Simulation summary

With Meep, on r2SCAN+rVV10 with the gap of HSE06, we obtain for icosahedral boron arsenide (B6As) an efficiency of a flat lens's zone at 365 nm of 88 %.
Calculations on Sc3Sb2Se (Immm) with r2SCAN, from the optical spectrum yield a plasma energy of the free electrons of 3.70 eV.
Calculations on Ca6Al7O16F (I-42d) with r2SCAN yield an energy of formation of -3.37 eV/atom.
With HSE06, we obtain for Gd2OSe2 (Pnma) a calculated least direct gap of 2.50 eV.